Task: estimate the r2SCAN+rVV10 result for a free-standing (111) film of 4 cation layers cut from cubic (fluorite, Fm-3m) CeO2 (bare) (remark: not checked against measurements).
Answer: separation of cation layers 1 and 2 (layer 1 outermost, mean of the two faces) 3.112 Å and separation of cation layers 2 and 3 (layer 1 outermost, mean of the two faces) 3.137 Å

Task: estimate the r2SCAN+rVV10 result for a free-standing (011) film of 5 cation layers cut from polar orthorhombic (Pmn21) HfO2 (indexed on a 3.4 × 5.1 × 3.8 Å cell, with 2 H2O taken up on each face per 43 Å² cell, faces named by its polarization as cut) (remark: not checked against measurements; the film left that phase as it relaxed, and what it became depends on the search).
Answer: interlayer separation Δz between cation planes 1 and 2 (plane 1 at the positive polar surface) 3.143 Å, interlayer separation Δz between cation planes 2 and 3 (plane 1 at the positive polar surface) 3.153 Å, interlayer separation Δz between cation planes 3 and 4 (plane 1 at the positive polar surface) 3.149 Å and interlayer separation Δz between cation planes 4 and 5 (plane 1 at the positive polar surface) 3.136 Å

Q: What does r2SCAN+rVV10 give for a freestanding (100)-oriented antipolar Pbca Hf0.5Zr0.5O2 thin film with a thickness of 8 cation layers (indexed on a 10.0 × 5.2 × 5.1 Å cell, Hf and Zr in alternate planes, bare) (remark: not checked against measurements)?
A: The separation of cation layers 1 and 2 (layer 1 outermost, mean of the two faces) is 2.264 Å, the separation of cation layers 2 and 3 (layer 1 outermost, mean of the two faces) is 2.703 Å, the separation of cation layers 3 and 4 (layer 1 outermost, mean of the two faces) is 2.311 Å and the separation of cation layers 4 and 5 (layer 1 outermost, mean of the two faces) is 2.700 Å.

Task: estimate the r2SCAN+rVV10 result for a freestanding ZrO2 membrane with (001) faces and 6 cation layers, derived from the monoclinic P21/c polymorph (at +3% biaxial strain, bare) (remark: not checked against measurements).
Answer: separation of cation layers 1 and 2 (layer 1 outermost, mean of the two faces) 2.668 Å, separation of cation layers 2 and 3 (layer 1 outermost, mean of the two faces) 2.600 Å and separation of cation layers 3 and 4 (layer 1 outermost, mean of the two faces) 2.601 Å

Task: estimate the r2SCAN+rVV10 result for a wurtzite AlN (11-20) slab model (space group P63mc, 7 cation layers, no substrate) (bare) (remark: not checked against measurements).
Answer: separation of cation layers 1 and 2 (layer 1 outermost, mean of the two faces) 1.319 Å, separation of cation layers 2 and 3 (layer 1 outermost, mean of the two faces) 1.609 Å and separation of cation layers 3 and 4 (layer 1 outermost, mean of the two faces) 1.541 Å

Q: What does r2SCAN+rVV10 give for a freestanding rutile-type GeO2 (P42/mnm) nanosheet with (100) faces and a thickness of 6 cation layers (bare) (remark: not checked against measurements)?
A: The separation of cation layers 1 and 2 (layer 1 outermost, mean of the two faces) is 2.201 Å, the separation of cation layers 2 and 3 (layer 1 outermost, mean of the two faces) is 2.208 Å and the separation of cation layers 3 and 4 (layer 1 outermost, mean of the two faces) is 2.205 Å.

Q: What does r2SCAN+rVV10 give for a wurtzite ZnO (11-20) slab model (space group P63mc, 10 cation layers, no substrate) (with 2 H2O taken up on each face per 29 Å² cell) (remark: not checked against measurements; sensitive to the arrangement of H)?
A: The cation interlayer distance d_1,2, counted from the higher-vacuum-level face is 1.679 Å, the cation interlayer distance d_2,3, counted from the higher-vacuum-level face is 1.595 Å, the cation interlayer distance d_3,4, counted from the higher-vacuum-level face is 1.625 Å, the cation interlayer distance d_4,5, counted from the higher-vacuum-level face is 1.610 Å, the cation interlayer distance d_5,6, counted from the higher-vacuum-level face is 1.619 Å and the cation interlayer distance d_6,7, counted from the higher-vacuum-level face is 1.609 Å.

Task: estimate the r2SCAN+rVV10 result for a free-standing (01-11) film of 6 cation layers cut from hexagonal (P-3m1) La2O3 (indexed on a 3.9 × 3.9 × 6.1 Å cell, 2×1 cell, with 1 × (O replaced by 2 F) on each face per 55 Å² cell) (remark: not checked against measurements).
Answer: separation of cation layers 1 and 2 (layer 1 outermost, mean of the two faces) 2.945 Å, separation of cation layers 2 and 3 (layer 1 outermost, mean of the two faces) 3.018 Å and separation of cation layers 3 and 4 (layer 1 outermost, mean of the two faces) 2.953 Å

Q: What does r2SCAN+rVV10 give for a free-standing (100) nanosheet of β-Ga2O3 (C2/m) containing 6 layers of cations (indexed on a 12.2 × 3.0 × 5.8 Å cell, 2×1 cell, with 1 × (O replaced by 2 Cl) on each face per 35 Å² cell) (remark: not checked against measurements)?
A: The separation of cation layers 1 and 2 (layer 1 outermost, mean of the two faces) is 3.030 Å, the separation of cation layers 2 and 3 (layer 1 outermost, mean of the two faces) is 2.974 Å and the separation of cation layers 3 and 4 (layer 1 outermost, mean of the two faces) is 2.968 Å.